DFT results

DFT (LDA) predicts that Li6TaBiO8 (space group Fmm2, no. 42) (remark: doubtful: it includes the strain energy of another functional's geometry) has a mixing energy relative to Li3BiO4 and Li3TaO4 in the I-43m structure of 4.057 meV/atom.